Calculated properties

* silicon monovacancy near the interface of Si$_3$N$_4$ with the (001) face of silicon, 3.8 Å into the Si from interface 1, at a site bonded to 4 Si: r²SCAN (remark: one site in one model; one charge is only metastable; the defect moves or rebonds away from this site; includes a wider rearrangement of the stack; the carrier is trapped on other atoms nearby; not converged with the cell's size; the same calculation in HSE06 missed its lab check) defect level (+2/0) above E$_V$ of silicon -0.05 eV, defect level (+1/0) above E$_V$ of silicon -0.07 eV
* 4H-silicon carbide (space group P6$_3$mc), complex formed by interstitial F and a substitutional Be impurity at the Si site ($\mathrm{F_{i}}$–$\mathrm{Be_{Si}}$), in its lowest form at each charge: HSE06 (remark: the pair may not be bound; its two charges lie on unlike sites or axes; not checked against measurements) CTL (-1/-3) referenced to the valence band edge, cell volume changed hydrostatically by -1.5% 2.812 eV, CTL (-1/-3) referenced to the valence band edge, cell volume changed hydrostatically by +1.5% 2.789 eV, ε(-1/-3) − E$_{VBM}$ at -2% biaxial (001) strain 2.950 eV, ε(-1/-3) − E$_{VBM}$ at +2% biaxial (001) strain 2.487 eV, Fermi level above E$_V$ at which the stable charge state changes between -1 and -3, for the lowest-energy defect orientation at -1% strain under uniaxial stress along [100] 2.782 eV
* cubic yttrium oxide, substitutional Sb impurity at the Y site ($\mathrm{Sb_{Y}}$), on the Y site with 6 O neighbours at a mean 2.28 Å, net spin 1 μB at charge +1 and 0 μB at charge 0: HISS (remark: one charge is never the lowest (negative U); the host also self-traps holes; such values missed their lab check) vertical emission energy for radiative capture of a hole by the defect in charge state 0 1.68 eV, vertical optical transition energy for hole ionization at q = +1 4.80 eV
* cassiterite (tin dioxide), complex formed by a substitutional In impurity at the Sn site and a substitutional F impurity at the O site ($\mathrm{In_{Sn}}$–$\mathrm{F_{O}}$), charge +1, spin 1/2, about Cs symmetry, nucleus: Sn with 6 O at 2.04 to 2.09 Å, 4.79 Å from the atom with the most spin, mean of 2 alike: HSE06 (remark: the isotropic part lacks core polarization) smallest-magnitude ¹¹⁹Sn A-tensor principal component 14.9 MHz, A(¹¹⁹Sn) principal value (middle in magnitude) 17.6 MHz, principal ¹¹⁹Sn hyperfine coupling constant of largest magnitude 17.6 MHz
* In-Ga-Zn oxide (amorphous, 3:2:1 metal atomic ratio), O atom (bonded to 3 In and 1 Ga; 2.93 Å from the defect) at an O vacancy with one H 2.9 Å away (charge -1; as H on metal; the missing O was bonded to 1 In, 1 Ga and 2 Zn; the metals nearest to the vacant site are Ga at 1.7 Å, In at 1.9 Å, Zn at 2.2 Å, Zn at 2.3 Å and In at 3.6 Å): LAK on r2SCAN geometries (remark: such values missed their lab check; a learned potential made the glass; it may ionize in a larger cell; metals trap two of the electrons, and in HSE06 such forms are almost never as stable as charge +1) ¹⁷O quadrupole coupling C_Q (eQV_zz/h) 1.28 MHz
* In-Ga-Zn oxide (amorphous, 4:1:1 metal atomic ratio), In atom (neighbours O at 2.09, 2.11, 2.16 and 2.25 Å; H at 1.77 Å; nearest metal In at 3.21 Å; 1.77 Å from the defect) at interstitial H (charge -1; as H on metal; nearest metals In at 1.8 Å, Zn at 2.0 Å, In at 2.6 Å, Ga at 3.0 Å and Ga at 3.2 Å): r2SCAN ΔSCF (remark: not checked against measurements; a learned potential made the glass; usually not the lowest form at this charge; without the cell's charged background, about 0.2 eV higher per unit of positive charge) In 3d XPS binding energy shift vs. the mean over In atoms in the defect-free film 0.21 eV
* aminated m-HfO$_2$(001) with 3.8 bridging NH$_2$/nm² and 3.8 bridging OH/nm², F atom (in F2N; bonded to N; F-N 1.39 Å) of reacted NF3 (split into F2N (on N) and F (on Hf)), coverage 0.95 per nm²: r2SCAN ΔSCF on r2SCAN+rVV10 geometries (remark: not checked against measurements; the surface is metastable, as it has a lower form; other products may be lower; less sure, as electrons probably drifted into a level that the hole pulls down) F 1s binding energy minus that of F bonded to N in gaseous NF$_3$ -2.54 eV, final-state contribution to the F 1s core-level shift relative to F bonded to N in gas-phase NF$_3$ -1.59 eV
* Ti-for-Si substitution in the near-interface region of SiO$_2$ on polar-oriented 4H-SiC, 1.3 Å into the 4H-SiC from interface 2, the C face, (000-1), of 4H-SiC against SiO2, at a site bonded to 4 C: HISS (remark: one site in one model; shallow levels aren't counted; includes a wider rearrangement of the stack; its depth differs with its charge) equilibrium defect charge at E$_F$ − E$_V$ = 0, referenced to the 4H-SiC valence band 1 e, defect charge state with the Fermi level at the conduction band edge of 4H-SiC -2 e
* the reaction TaI* → Ta* + I* on Al-terminated Al3Ta(110) precovered with 9.3 C per nm², 1.4 nm² cell: rev-vdW-DF2 (remark: the layer has a lower arrangement that the search missed; the surface itself rearranges; counts from the reactant's rearranged layer; the search may have missed a lower arrangement of the layer; may include a further rebuilding of the surface) d(Ta–I) at the transition state for the bond being cleaved 3.50 angstrom, rigid-slab imaginary frequency at the first-order saddle point, given as a positive number 36 cm⁻¹, net adsorbate charge at the transition state from Bader analysis 0.34 e, E$_{ZPE}$(TS) − E$_{ZPE}$(IS) -0.01 eV
* β-Si$_3$N$_4$(0001) with 6.0 NH$_2$/nm² and 6.0 NH/nm², band of the N-H stretch of hydrogen-bonded NH bonded to two Si (one mode per cell) at the reacting site after the step Ru(chd)(CO)3 → Ru(chd)(CO)2* + CO (chd = 1,3-cyclohexadiene), 1.5 nm² cell: rev-vdW-DF2 (remark: such values missed their lab check in r2SCAN+rVV10; the product may have lower forms) band position (harmonic approximation) 3384 cm⁻¹
* a shorted capacitor of polar (Pca21) Hf0.5Zr0.5O2 (111) between Ir(111) electrodes, 6 cation planes thick, ordered alloy, fcc Ir strained to fit the film, abrupt single-domain model, polarization counted from cubic fluorite, with 1/2 O added and 1/2 H added for each outermost cation at its top interface, polarized toward the top interface, planes counted from the interface that the polarization points away from: r2SCAN+rVV10 (remark: not checked against measurements) avg. cation Bader charge, cation plane no. 1 2.61 e, avg. cation Bader charge, cation plane no. 2 2.67 e, avg. cation Bader charge, cation plane no. 3 2.67 e, avg. cation Bader charge, cation plane no. 4 2.67 e, avg. cation Bader charge, cation plane no. 5 2.67 e, avg. cation Bader charge, cation plane no. 6 2.63 e
* amorphous ZnSnO3, reaction Sn-O + H2 → Sn-H + H-O of one molecule with one Sn-O bond, at one 2 Å bond picked as typical, with the attacked Sn bonded to 5 O, and the leaving O to 2 Sn and 1 Zn at angles of 126° and 132° to the bond, in the product: r2SCAN+rVV10 (remark: a learned potential made the glass; reducing the cations instead may be far more favourable; the attacked bond doesn't fully break) distance between the attacked Sn and the leaving O 2.19 angstrom, d(Sn–H) between the attacked atom and the attacking atom from the molecule 1.79 angstrom, H···H distance (attacking atom of the molecule to transferred atom) 2.10 angstrom, r(leaving O···transferred H) 1.01 angstrom
* SiHCl$_3$* → SiCl$_3$* + H* on F-precovered, Si-terminated TaSi$_2$(10$\bar{1}$2) (15.7 F/nm²), 1.53 nm² cell: harmonic transition-state theory on optB88-vdW//rev-vdW-DF2 (remark: the same calculation in rev-vdW-DF2 missed its lab check on clean surfaces' barriers; the surface itself rearranges; the layer rearranges into a lower form than its reference; the layer has a lower arrangement that the search missed; counts from the reactant's rearranged layer; the top may be too high, as its layer is in a higher form than the reactant's; the search may have missed a lower arrangement of the layer; may include a further rebuilding of the surface; may be too fast, as any rise to the separated fragments isn't counted) 200 °C forward rate constant, log10(k/s⁻¹) -8.2, 300 °C forward rate constant, log10(k/s⁻¹) -4.6, 400 °C forward rate constant, log10(k/s⁻¹) -2.1
* iridium (Ir) (space group Fm$\bar{3}$m), C_i-F_Ir defect pair (F off-center), 108-site supercell, 4.77 Å apart, sharing no host neighbours, C beside 6 Ir, F beside 3 Ir: PBEsol on rescaled r2SCAN geometries (remark: not checked against measurements; may include binding to the vacancy beside F; the interaction reaches far, so further shells and periodic images may matter) binding energy E$_b$ (positive values indicate an attractive interaction) 0.118 eV
* gaseous GeF3(OH), name: trifluoro(hydroxy)germane: G0W0@ωB97X-D3(BJ)//ωB97X-D3(BJ) vertical ionization energy from occupied level 7 (counted from the HOMO, degenerate levels as one) 18.8 eV
* cuprite cuprous oxide, migration of the Ni interstitial, path: the lowest for long-range travel, charge 0: GGA-PBEsol (remark: a rival form or path lies close; not checked against measurements) lowest eigenvalue of the saddle-point elastic dipole tensor relative to the orientation-averaged ground state (positive for lattice expansion) -2.3 eV, ΔP$_2$ (ΔP$_1$ ≤ ΔP$_2$ ≤ ΔP$_3$), principal values of the saddle-point elastic dipole minus the orientation-averaged ground-state dipole, positive = expansive -0.8 eV, largest principal value of the saddle-point elastic dipole tensor relative to the orientationally averaged ground-state dipole tensor (positive for lattice expansion) 2.9 eV
* B3 aluminum arsenide, complex formed by an Al monovacancy and a substitutional O impurity at the As site ($\mathrm{V_{Al}}$–$\mathrm{O_{As}}$), charge 0, C3v symmetry, local vibrational mode: the 3rd highest of 5, mostly of atoms other than the defect's O, 2-fold degenerate, in a phonon gap: PBEsol at r2SCAN's lattice (remark: its lab check passed, but had no case like this; the ground state's spin is unsure) ω$_{harm}$ (64-site cell, 1 k-point) 308 cm⁻¹
* intermediate in the aqueous cleavage of the Si-O bond of Si(CH2CH2CF3)(OH)2-OSiH3 (a cluster model of a low-k film or a silane's monolayer) by water, 3 further explicit waters, in pure water, associative path; at this point: adduct: B3LYP-D4/C-PCM internuclear distance of the scissile Si–O bond to the leaving group 1.766 angstrom
* clean TiN(100), surface Ti atom (bonded to 5 N, and to C of the adsorbate; level with the adsorbate-free surface's top heavy atom) beside intact adsorbed CF3, coverage 0.86 per nm²: r2SCAN on r2SCAN+rVV10 geometries net Bader charge of the titanium atom in the ground state 1.88 e, q$_{Bader}$(Ti) with the core hole (hole charge included) 1.50 e
* V_O with 2 added H near the a-HfO$_2$/a-SiO$_2$ interface, 2.7 Å into the amorphous HfO2 from interface 1: TASK (remark: one site in one model; shallow levels aren't counted; the passivant doesn't stay bonded at the defect) lowest-formation-energy charge state with the Fermi level at the valence band edge of amorphous HfO$_2$ 4 e, defect charge state with the Fermi level at the conduction band edge of amorphous HfO$_2$ -2 e
* molybdenum disilicide (MoSi$_2$) (space group I4/mmm), freestanding (101) thin film (t = 1.19 nm), 12 atomic layers, both faces Si-terminated and cut 0.99 Å above the next Mo layer, with 7.4 H atoms/nm² adsorbed in an ordered layer on the top face: RPBE on rescaled r2SCAN geometries (remark: not checked against measurements) energy of adsorption per hydrogen atom from 1/2 H$_2$, negative when bound, neglecting zero-point vibrations -0.39 eV
* (111) face of bare aluminum, ordered monolayer of the carboxylic acid C12H22O2 (R-COOH → RCOO* + ½ H2, R = undec-10-enyl), 3.63 molecules per nm², 1 per cell: rev-vdW-DF2 (remark: this kind of calculation missed its lab check) z$_{max}$(molecules) − z$_{max}$(uncoated surface), excluding H atoms 11.6 angstrom
* hafnium carbide (HfC) (space group Fm$\bar{3}$m), vacancy-mediated migration of Ir, on C's site, paired with a vacancy of C: r²SCAN (remark: not checked against measurements) solute–vacancy binding energy (positive = attractive) 0.35 eV
* reactant complex (RC) for Ta(N(CH$_3$)$_2$)5 + H → Ta(CH$_3$NCH$_2$)(N(CH$_3$)$_2$)4 + H$_2$, a gas-phase abstraction, doublet: r2SCAN-D4//ωB97X-D3(BJ) (remark: not checked against measurements) enthalpy at 298 K with respect to the infinitely separated reactants -71.0 kJ/mol
* intermediate species in the vapor-phase ligand exchange of NbHCl$_4$ with BH$_3$ producing NbH$_2$Cl$_3$ and BH$_2$Cl, singlet, with both the old and the new bonds: ωB97M-V//ωB97X-D3(BJ) (remark: not checked against measurements) enthalpy at 298 K with respect to the infinitely separated reactants -72.3 kJ/mol
* V_O near the Al$_2$O$_3$/Si(001) interface, 1.0 Å into the amorphous Al2O3 from interface 2, the lower (001) face of Si against Al2O3, at a site bonded to 2 Al + 1 Si: HSE06 (remark: one site in one model; one charge is only metastable; a nearby site is lower; a lower state of another sort isn't counted; a lower structure may be missing; this method missed its lab check; includes rebonding) mass-weighted displacement ΔQ between charge states +2 and 0 11.1 amu^½ Å
* amorphous indium-gallium oxide (1:1 In:Ga), O atom (bonded to 3 In and 1 Ga at 1.90 to 2.29 Å), defect-free, quenched sample 8: LAK on r2SCAN geometries (remark: such values missed their lab check; a learned potential made the glass) ¹⁷O quadrupole coupling C_Q (eQV_zz/h) 2.17 MHz
* Al$_2$Sc (space group Fd$\bar{3}$m), Al lattice sites left vacant at random, 5.9 per 100 lattice sites, or 9% of the Al sites, atoms at rest, averaged over directions: LDA + Kubo-Greenwood on PBEsol geometries residual electrical resistivity 81.6 uOhm cm, residual electrical resistivity normalized by defect concentration 14 μΩ cm per % of sites
* nitrogen vacancy with an added fluorine atom near the interface of Si$_3$N$_4$ deposited on the polar faces of Al$_{0.25}$Ga$_{0.75}$N, 1.4 Å into the Al0.25Ga0.75N from interface 1, the metal face, (0001), of Al0.25Ga0.75N against Si3N4: HSE06 (remark: one site in one model; shallow levels aren't counted) energetically favoured charge state with E$_F$ at the top of the Al$_{0.25}$Ga$_{0.75}$N valence band 2 e, q(E$_F$ = E$_{CBM}$), Al$_{0.25}$Ga$_{0.75}$N 0.00 e
* CrF$_3$ bulk phase (space group R-3c), etch reaction CrF3(s) + 3 HCl(g) → CrCl3(g) + 3 HF(g): RPBE//r2SCAN+rVV10 (remark: only r2SCAN+rVV10 has a lab check's verdict) net reaction energy per atom removed 1.38 eV
* amorphous indium-zinc oxide (1:1 In:Zn), O atom (bonded to 2 In and 2 Zn at 1.92 to 2.24 Å), defect-free, quenched sample 5: LAK on r2SCAN geometries (remark: such values missed their lab check; a learned potential made the glass) ¹⁷O quadrupole coupling C_Q (eQV_zz/h) -1.08 MHz
* protonolysis reaction SiH$_2$I$_2$(g) + PH$_3$(g) → PH$_2$SiH$_2$I(g) + HI(g): ωB97X-D3(BJ) r_H–I (new bond in product 2) 1.61 angstrom, Mayer bond order of the new H-I bond in the second product 0.99